HSE06 hybrid DFT predicts that an N vacancy near the interface of SiO2 on GaN(1-100) (0.5 Å into the GaN from interface 1) (remark: one site in one model; includes a wider rearrangement of the stack; the carrier is trapped on other atoms nearby; this method missed its lab check) has a +1/0 CTL relative to the GaN VBM of 2.92 eV and a 0/-1 CTL relative to the GaN VBM of 2.98 eV.
TASK gives F on N's site with added H near the interface of Al2O3 on GaN(0001) (0.4 Å deep in GaN, interface 1, Ga-face (0001) GaN/Al2O3) (remark: one site in one model; one charge is only metastable; includes a wider rearrangement of the stack; the same calculation in HSE06 missed its lab check) a +1/0 CTL relative to the GaN VBM of 3.20 eV.
HISS predicts that N on O's site near the interface of Al2SiO5 on GaN(0001) (0.8 Å into the amorphous Al2SiO5 from interface 1, the Ga face, (0001), of GaN against Al2SiO5, at a site bonded to 2 Al + 1 Ga) (remark: one site in one model; the same calculation in HSE06 missed its lab check) has a 0/-1 CTL relative to the GaN VBM of 2.65 eV.